Computed values

[HISS] V_O+H complex in a-InScO with In:Sc = 5:1, mean over sites (remark: a learned potential made the glass; not checked against measurements; in r2SCAN it would probably ionise first at some sites): lowest single-hop barrier (charge +1, from H on metal to a hydroxyl) = 1.64 eV
[transition-state theory with Eckart tunneling on ωB97M-V//ωB97X-D3(BJ)] the gas-phase abstraction Cu(acac)2 + O → Cu(CH3C(O)CHC(CH2)O)(acac) + OH, acac: acetylacetonate (remark: not checked against measurements): log10 of the reaction probability per collision (100 °C, quartet path, high-pressure limit) = -5.0, log10 of the reaction probability per collision (200 °C, quartet path, high-pressure limit) = -4.6, log10 of the reaction probability per collision (300 °C, quartet path, high-pressure limit) = -4.2, log10 of the reaction probability per collision (400 °C, quartet path, high-pressure limit) = -4.0
[hybrid DFT (HSE06)] polar orthorhombic HfO2 (space group 29) with cation-site Tb at 6.25% and compensating O vacancies on 1.56% of the O sublattice, stress-free, one quasi-random Hf30Tb2O63 cell: mean static permittivity (at fixed strain) = 21.1, static permittivity along the long axis a (at fixed strain) = 18.5, static permittivity along b (at fixed strain) = 22.3, static permittivity along the polar axis c (at fixed strain) = 22.4
[RPBE//r2SCAN+rVV10] Ni(111) (one adatom), reaction Ni(PF3)3* → Ni(PF3)3(g) at the added Ni atom (originally bonded to 3 Ni), 1.30 nm² cell (remark: not checked against measurements; a state may be metastable): desorption energy of the etch product = 0.50 eV
[HSE06-D3(BJ)//r2SCAN+rVV10] hydroxylated rutile SnO2(110) with 4.7 terminal OH and 4.7 bridging OH per nm², reaction O-H* + Sn(dmamp)2 → O-Sn(dmamp)* + Hdmamp (first ligand exchange; dmamp = 1-dimethylamino-2-methyl-2-propoxo), 1.29 nm² cell (remark: r2SCAN+rVV10 missed its lab check on barriers; a lower path may exist; crowded by its periodic images; its electronic state is in doubt; sensitive to the slab's thickness): activation barrier (from the adsorbed state) = 0.69 eV, transition-state energy (relative to the separated reactants) = -0.31 eV, reverse barrier (from the adsorbed products) = 0.18 eV, overall barrier (largest rise from any state to a later one, desorption included) = 0.69 eV
[DFT (r2SCAN)] B_Si at the coincidence interface of tetragonal MoSi2(110) with elemental Ti(0001), substituting on the most compressed Si site, one solute atom per 0.71 nm², matched at 4:9 surface cells, rotated by 0.1°, Ti strained by 2.8% and 2.5% (remark: not checked against measurements; an idealized interface, with no sites tried inside the Ti; a lower structure may exist; a lower, rearranged form isn't counted; the solute relaxes over 1 Å off that site): segregation energy from a substitutional site in bulk MoSi2 (negative if bound) = -1.10 eV
[DFT (r2SCAN)] palladium [Fm-3m, No. 225], He–vacancy complex, He next to 12 Pd (remark: not checked against measurements; run without spin, though r2SCAN would give the crystal moments): binding energy of interstitial He to the vacancy (positive if they attract, without zero-point energy) = 2.61 eV, binding energy of interstitial He to the vacancy (positive if they attract, with zero-point energy) = 2.63 eV
[harmonic transition-state theory on RPBE//rev-vdW-DF2] the reaction Rh(CH3)(PF3)2* → Rh(PF3)2* + CH3* on Rh(100) (remark: a ligand is bound by another atom than usual; the barrier may be far too high, as the path may not begin at the reactant's lowest pose): log10 of the backward rate constant in s⁻¹ (300 °C, per site at unit coverages) = 11.5
[detailed balance with unit sticking on rev-vdW-DF2] Al(N(CH3)2)2(iPr-amd) adsorbed on Al-terminated NiAl(100), iPr-amd: N,N'-diisopropylacetamidinate (remark: this method missed its lab check on binding energies): log10 of the desorption rate constant in s⁻¹ (200 °C) = -8.0, log10 of the desorption rate constant in s⁻¹ (300 °C) = -2.4, log10 of the desorption rate constant in s⁻¹ (400 °C) = 1.4
[ωB97M-V/SMD//B3LYP-D4] aqueous MoO2(OH)-OMoO2OH + H3PO4 reaction (Mo–O cleavage, MoO3 cluster model), 4 further explicit waters, etchant at 1 mol/L, a path on which the metal first binds the new group (remark: this method missed its lab check; includes the metal's uptake of water; the metal may hold too few waters; forms with a further bridge, which can be much lower, were left out): Gibbs energy of the product complex relative to the separated reactants (25 °C) = -1.7 kJ/mol
[transition-state theory on HSE06-D3(BJ)//r2SCAN+rVV10] adatom-reconstructed clean Si(111)-2×2, reaction GeH3CH3(g) → GeH2CH3* + H* (dissociative adsorption; GeH2CH3 goes to the Si rest atom and H to the Si adatom) at an adatom and the nearest rest atom (bare Si and bare Si), 1.54 nm² cell (remark: r2SCAN+rVV10 missed its lab check on barriers): log10 of the rate constant of crossing the barrier in s⁻¹ (from the adsorbed state, 800 °C) = 8.4, log10 of the rate constant of crossing the barrier in s⁻¹ (from the adsorbed state, 1000 °C) = 8.9
[PBEsol on r2SCAN geometries] α-quartz SiO2(0001) with 9.7 geminal silanols per nm², after adding 2.8 HF per nm², one impact of a neutral 25 eV Ar atom, incident along the normal, on a line that passes 1.49 Å from H 2.4 Å above the top and 1.65 Å from O 1.6 Å above the top, slab at 0 K (remark: not checked against measurements; a longer run might end differently; one trajectory, not a mean): lasting energy change (of the relaxed slab and whatever left it, at rest, over the untouched slab and the free projectile) = 1.54 eV
[HSE06 on r2SCAN geometries] amorphous In-Ga-Zn oxide (In:Ga:Zn = 2:1:2), O atom (bonded to 1 In and 2 Zn; 3.90 Å from the defect) at interstitial H (charge -1; as a hydroxyl; nearest metals Zn at 2.3 Å, Zn at 2.4 Å, In at 2.4 Å, Zn at 2.5 Å and Ga at 3.3 Å) (remark: such values missed their lab check; a learned potential made the glass; it may ionize in a larger cell; metals trap two of the electrons, and in HSE06 such forms are almost never as stable as charge +1): quadrupole coupling C_Q of ¹⁷O = 6.17 MHz
[rev-vdW-DF2] reaction Al(EtCp)(CH3)2* → Al(EtCp)(CH3)* + CH3* on Al-terminated Ni2Al3(10-11) (remark: this method missed its lab check; the saddle has no imaginary mode on a rigid slab; the saddle is mainly another motion than the bond's breaking; further bonds break past the saddle): energy of the transition state relative to the gas-phase reactant = -1.81 eV
[DFT (r2SCAN)] amorphous In-Zn-O with In:Zn = 1:1, O atom (bonded to 3 In and 1 Zn; 3.81 Å from the defect) at interstitial H (charge -1; as H on metal; nearest metals In at 1.9 Å, In at 2.0 Å, In at 2.6 Å, In at 3.2 Å and In at 3.5 Å) (remark: such values missed their lab check; a learned potential made the glass; usually not the lowest form at this charge): quadrupole coupling C_Q of ¹⁷O = 3.09 MHz, field-gradient asymmetry η = 0.32
[PBEsol ΔSCF on r2SCAN geometries] TiN(001)/a-Al2O3/TiN(001) stack, Ti atom (bonded to 1 H at 1.92 Å and 5 N at 2.04 to 2.16 Å; bonded to the added H; 1.9 Å into the electrode from the electrode's outer plane) at interstitial H (3.6 Å into the electrode from the electrode's outer plane) in a stack (remark: atoms' shifts narrowly missed their lab check; one small model of the interface; the stack has a lower, rebuilt form): core-level Ti 2p binding-energy shift (relative to the same atom without the defect) = -0.18 eV, initial-state part of the Ti 2p shift (relative to the same atom without the defect) = -0.17 eV, final-state (screening) part of the Ti 2p shift (relative to the same atom without the defect) = -0.01 eV
[DFT (r2SCAN)] wurtzite Al0.67Sc0.33N with C and O substituting for 4.17% and 4.17% of the anions, respectively, stress-free, one quasi-random Al32Sc16C2N44O2 cell, lowest unconstrained path found for polarization reversal in 48 formula units (remark: not checked against measurements): switching barrier = 65.0 meV per formula unit
[DFT (r2SCAN)] amorphous Ga-Zn-O with Ga:Zn = 1:1, O atom (bonded to 2 Ga and 2 Zn; 3.24 Å from the defect) at an O vacancy holding one H (charge +1; as H on metal; the missing O was bonded to 2 Ga and 1 Zn; nearest metals Ga at 1.8 Å, Zn at 2.1 Å, Ga at 2.8 Å, Zn at 2.9 Å and Ga at 3.2 Å) (remark: not checked against measurements; a learned potential made the glass; without the cell's charged background, about 0.2 eV higher per unit of positive charge; with the core hole its sign may differ): initial-state O 1s binding-energy shift (relative to its element's mean in the defect-free film) = 0.82 eV, initial-state O 1s binding-energy shift (relative to the same atom without the defect) = -0.24 eV
[DFT (r2SCAN)] amorphous Ga-Zn oxide (Ga:Zn = 2:1), Zn atom (with a share of the trapped electrons; neighbours O at 1.98, 2.05 and 2.15 Å; nearest metal Zn at 2.45 Å; 4.13 Å from the defect) at interstitial H (charge -1; as a hydroxyl; nearest metals Zn at 2.3 Å, Ga at 2.4 Å, Ga at 2.5 Å, Zn at 2.6 Å and Ga at 3.3 Å) (remark: such values missed their lab check; a learned potential made the glass; it may ionize in a larger cell; metals trap two of the electrons): quadrupole coupling C_Q of ⁶⁷Zn = 17.6 MHz, field-gradient asymmetry η = 0.89
[DFT (r2SCAN)] aluminum arsenide, nearest-neighbor O_As–H_i pair, charge +2, Cs symmetry, local vibrational mode: the 2nd highest of 7, a bend or wag of H across its bond to O: isotope shift of the harmonic wavenumber (D in place of the defect's H) = -291.6 cm-1, harmonic H/D wavenumber ratio (D in place of the defect's H) = 1.369, isotope shift of the harmonic wavenumber (¹⁸O in place of ¹⁶O at the defect's O) = -2.7 cm-1
[CCSD(T)//ωB97X-D3(BJ)] the gas-phase abstraction AlF3 + GeH3 → AlF2 + GeH3F (remark: the same calculation in ωB97M-V missed its lab check on activation energies; the saddle lies below the separated products; its basis overbinds saddles with such heavy atoms, so the barrier is probably too low): activation enthalpy at 298 K (from separated reactants, doublet path) = 61.1 kJ/mol
[binary-encounter-Bethe (BEB) theory on G0W0 levels//ωB97X-D3(BJ)] gaseous RuH2(CO)4, name: tetracarbonyldihydridoruthenium (remark: not checked against measurements): peak total electron-impact ionization cross section = 18.1 Å², electron energy at the peak of the ionization cross section = 88 eV
[DLPNO-CCSD(T)/CBS//B3LYP-D4 plus ωB97M-V/SMD solvation with no outer waters] reaction [WO3(OH)]⁻(aq) + C7H6O3(aq) ⇌ [WO2(C7H4O3)(OH)(H2O)]⁻(aq), ligand, in any protonation state: salicylate (remark: not checked against measurements, and ωB97M-V/SMD's mean absolute error on binding constants is 9.3 log units): log10 of the equilibrium constant at 25 °C = 1.5
[ωB97M-V/SMD//B3LYP-D4] Ge-Ge bond cleavage by F⁻ in the germanium cluster model Ge(GeH3)(OH)F-GeH3 in water, 3 further explicit waters, etchant at 1 mol/L, associative path (remark: this method missed its lab check; the change with temperature is unreliable; ωB97M-V's barriers for Ge and SiGe are far above those from measured etch rates): Gibbs energy barrier at 80 °C (largest rise from the reactants or any minimum reached first) = 131.6 kJ/mol, log10 of the Eyring rate per bond in s⁻¹ (80 °C, 1 mol/L of etchant) = -6.6